Calculated properties

| formula | symmetry | system | functional | remark | ¹¹⁵In isotropic hyperfine constant [MHz] | axial hyperfine parameter b for indium-115 (with A∥ = a + 2b) [MHz] |
|---|---|---|---|---|---|---|
| bixbyite diindium trioxide | Ia-3 | Al–N defect pair (Al_In–N_O), charge +2, spin 1/2, on the In site with 6 O at a mean 2.19 Å, about C1 symmetry, nucleus: In with 6 O at 2.10 to 2.28 Å, 3.18 Å from the atom with the most spin | PBEsol on HSE06 geometries | the isotropic part lacks core polarization | 58.6 | 5.12 |